Computed values

When CaTi2O4-type MgCr$_{2}$O$_{4}$ is calculated with r2SCAN+U (remark: without scattering by spins), the average lattice thermal conductivity of the isotopically pure crystal at 600 K (BTE, r2SCAN+U) is 5.73 W m-1 K-1.